DFT results

r2SCAN+SOC gives CoNi (Pm-3m) a density of states N(E) averaged over approximately E_F ± 0.2 eV of 1.165 states/eV per atom, a maximum site-projected spin moment of 1.925 μ_B and a maximum absolute m_orb over all atomic sites of 0.080 μ_B. Experimentally, CoNi (Fm-3m) has an ordered moment of 1.8 μB (for Co, neutron diffraction).

r2SCAN+D3(BJ) gives Cu2GeS3 (Imm2) a density of states N(E) averaged over approximately E_F ± 0.2 eV of 0.058 states/eV per atom.

SCAN+rVV10 predicts that SnSTe (P21/m) has a density of states N(E) averaged over approximately E_F ± 0.2 eV of 0.108 states/eV per atom and a structural energy difference relative to the P2/m form of -34.35 meV/atom.

WC predicts that Sn2TiZrSe2 (P4mm) (at 4 GPa) has a density of states N(E) averaged over approximately E_F ± 0.2 eV of 0.402 states/eV per atom.

HSE06 hybrid DFT gives NiIrMnCr (Pmmm) (remark: not the ground state; doubtful) a density of states N(E) averaged over approximately E_F ± 0.2 eV of 0.537 states/eV per atom and an average v_F of 4.985 10⁵ m/s.

HISS+SOC gives PdPt5Ta4 (P4/mmm) (+1.5% uniaxial strain along [100]) a density of states N(E) averaged over approximately E_F ± 0.2 eV of 0.476 states/eV per atom.

DFT-LDA predicts that V2ReS6 (Cm) (+0.75% uniaxial strain along [010]) has a density of states N(E) averaged over approximately E_F ± 0.2 eV of 0.427 states/eV per atom.

optB88-vdW predicts that PtNi2Ti (P4/mmm) (-3% biaxial strain in the (001) plane) (remark: doubtful: the average over energy may be far from the value at the Fermi level itself, and can even change the other way) has a density of states N(E) averaged over approximately E_F ± 0.2 eV of 0.242 states/eV per atom.

DFT-LDA gives ordered In0.75Al0.25P (R-3m) (+3% uniaxial strain along [0001], other dimensions held) (remark: doubtful) a density of states N(E) averaged over approximately E_F ± 0.2 eV of 0.525 states/eV per atom.

DFT (PBEsol) predicts that InSc2Te (P6_3/mmc) has a density of states N(E) averaged over approximately E_F ± 0.2 eV of 0.672 states/eV per atom, a shear modulus (VRH average) of 30.75 GPa, a modulus of elasticity (Hill average) of 79.71 GPa, an elastic stiffness coefficient c11 of 87.55 GPa, an elastic stiffness coefficient c12 of 42.22 GPa and an elastic stiffness coefficient c13 of 58.92 GPa.

DFT-LDA predicts that HgSnSe (P21/m) (on the lattice of HgGeSe) has a density of states N(E) averaged over approximately E_F ± 0.2 eV of 0.215 states/eV per atom.

optB86b-vdW gives W3Mo2Ru5 (P4/mmm) a density of states N(E) averaged over approximately E_F ± 0.2 eV of 1.000 states/eV per atom.

vdW-DF-cx predicts that YSc2P3 (I4/mmm) has a density of states N(E) averaged over approximately E_F ± 0.2 eV of 0.126 states/eV per atom.

WC gives Pt6InAl (P4/mmm) a density of states N(E) averaged over approximately E_F ± 0.2 eV of 0.721 states/eV per atom.

SOGGA predicts that Ni3S (C2/m) (at 10 GPa) has a density of states N(E) averaged over approximately E_F ± 0.2 eV of 0.868 states/eV per atom.

r2SCAN meta-GGA gives Sn3Ni7 (C2/m) a density of states N(E) averaged over approximately E_F ± 0.2 eV of 0.533 states/eV per atom.

DFT-LDA predicts that In3GaN2Sb2 (Pm) has a density of states N(E) averaged over approximately E_F ± 0.2 eV of 0.295 states/eV per atom.

HSEsol predicts that Al2Ag3PdZr2 (P3m1) has a density of states N(E) averaged over approximately E_F ± 0.2 eV of 0.332 states/eV per atom.

HSE06 hybrid DFT predicts that BiNiAuAg (P3m1) has a density of states N(E) averaged over approximately E_F ± 0.2 eV of 0.366 states/eV per atom and an average v_F of 7.216 10⁵ m/s.

OFR2 gives ZnNiY2 (P2_1/m) a density of states N(E) averaged over approximately E_F ± 0.2 eV of 0.874 states/eV per atom.

r2SCAN meta-GGA gives L12 AgPt3 (+2.25% uniaxial strain along [111], other dimensions held) a density of states N(E) averaged over approximately E_F ± 0.2 eV of 0.913 states/eV per atom, an average v_F of 4.167 10⁵ m/s and a uniaxial stress (tension positive) of 6.655 GPa.

DFT (PBEsol) gives MoTa6 (I4/mmm) (-1.5% biaxial strain in the (110) plane) a density of states N(E) averaged over approximately E_F ± 0.2 eV of 1.139 states/eV per atom, an energy difference ΔE with respect to the unstrained lattice of 6.727 meV/atom and an average in-plane stress (σ_xx + σ_yy)/2 (tensile > 0) of -4.566 GPa.

DFT (PBEsol) predicts that Ga5Ru2Sr (Immm) (+1.5% shear strain between [010] and [100]) has a density of states N(E) averaged over approximately E_F ± 0.2 eV of 0.495 states/eV per atom, an energy difference ΔE with respect to the unstrained lattice of 0.615 meV/atom and a tangential stress of 0.714 GPa.

r2SCAN meta-GGA gives TiHfCSi (R3m) a density of states N(E) averaged over approximately E_F ± 0.2 eV of 0.394 states/eV per atom and an average v_F of 5.024 10⁵ m/s.

r2SCAN+SOC gives MnPtCoGe (F-43m) a density of states N(E) averaged over approximately E_F ± 0.2 eV of 0.205 states/eV per atom, a maximum site-projected spin moment of 3.871 μ_B and a maximum absolute m_orb over all atomic sites of 0.039 μ_B.

BEEF-vdW gives Sn4Ag3ZnBa2 (P-4m2) a density of states N(E) averaged over approximately E_F ± 0.2 eV of 0.467 states/eV per atom.

DFT-LDA gives CuCo2Ca2O5 (Amm2) (remark: doubtful) a density of states N(E) averaged over approximately E_F ± 0.2 eV of 0.769 states/eV per atom and a spin polarization near the Fermi level of -66.90 %.

r2SCAN meta-GGA predicts that Hg2CdSn2S5 (R3m) has a density of states N(E) averaged over approximately E_F ± 0.2 eV of 0.175 states/eV per atom.

PBEsol+SOC predicts that In2AsP (P4/mmm) (+2.25% shear strain between [001] and [110]) has a density of states N(E) averaged over approximately E_F ± 0.2 eV of 0.577 states/eV per atom and an average v_F of 6.609 10⁵ m/s.

DFT-LDA predicts that AgCo (P4/mmm) has a density of states N(E) averaged over approximately E_F ± 0.2 eV of 1.370 states/eV per atom, an average v_F of 2.596 10⁵ m/s, a spin polarization near the Fermi level of -78.77 % and a maximum site-projected spin moment of 1.707 μ_B.

MS-PBEl predicts that CoIrHfSc (F-43m) (+1% biaxial strain in the (110) plane) has a density of states N(E) averaged over approximately E_F ± 0.2 eV of 0.330 states/eV per atom, an average v_F of 4.863 10⁵ m/s, a spin polarization near the Fermi level of 63.31 % and a maximum site-projected spin moment of 1.408 μ_B.

optB88-vdW predicts that Ga2ZnCu (Cmcm) (-2% biaxial strain in the (010) plane) has a density of states N(E) averaged over approximately E_F ± 0.2 eV of 0.251 states/eV per atom.